Calculated properties

CsYCdSe3 (Cmcm) / r2SCAN+rVV10 / max. phonon frequency: 226 cm⁻¹ / highest zone-centre LO frequency: 226 cm⁻¹ / ⟨ωph⟩: 116 cm⁻¹ / Debye characteristic temperature from the first moment of the phonon spectrum: 223 K / largest frequency gap in the phonon band structure: 0 cm⁻¹ / E_ZPE: 21.6 meV/atom
tetragonal LaOF, for T = 600 K / r²SCAN / median free path of the heat carriers: 6.3 nm / median phonon group velocity (heat-carrying modes): 2.8 km/s / median relaxation time of heat-carrying phonons: 2.3 ps
ordered Mg0.25Cd0.25Zn0.5O (I-42m) / r²SCAN (remark: signs depend on the cell's orientation) / frequency-doubling coefficient d14: -13.2 pm/V
Rb3InS3 (C2/m) / r2SCAN+rVV10 / formation energy relative to the convex hull: 0.0 meV/atom / cohesive energy (E_coh): 3.33 eV atom⁻¹ / ρ_calc: 3.34 g/cc
KMgPO4·H2O (Pmn2_1) / r²SCAN / electronic dielectric constant: 2.43 / refractive index: 1.56 / birefringence: 0.030 / normal-incidence reflectance below the band gap: 0.048 / αel: 8.41 Å³ per formula unit / highest polar longitudinal optical phonon frequency: 3601 cm⁻¹
MgMo2O7 (P2_1/c), conduction-band electrons / HSE06 + spin-orbit coupling / Seebeck coefficient S at T = 900 K and doping concentration 1e+18 cm⁻³: -792 μV K⁻¹ / Seebeck coefficient S at T = 900 K and doping concentration 1e+19 cm⁻³: -594 μV K⁻¹ / Seebeck coefficient S at T = 900 K and doping concentration 1e+20 cm⁻³: -396 μV K⁻¹ / Seebeck coefficient S at T = 900 K and doping concentration 1e+21 cm⁻³: -197 μV K⁻¹
ErCu4Ag (F-43m) / r²SCAN / pressure dependence ∂νi/∂P of the highest-frequency vibration: 5.3 cm-1/GPa / γi of the highest-frequency mode: 2.27 / minimum mode Grüneisen parameter for frequencies at or above 50 cm-1: 1.0 / bulk modulus (K): 124 GPa
Y2Ni2Sn (Immm) / PBEsol + spin-orbit coupling / energy below which phonons contribute half of the electrical resistivity at 77 K: 12 meV